DFT results

PET-OMAD-S (machine-learned potential) run on orthorhombic LaSi₅ in Immm finished: elastic Debye temperature = 453.9 K
r2SCAN meta-GGA run on trigonal Ba₃SrNb₂O₉ in P3̄m1, +2.4% biaxial strain in the (0001) plane, other dimensions held (remark: without LO-TO splitting) finished: highest zone-center phonon frequency = 802 cm⁻¹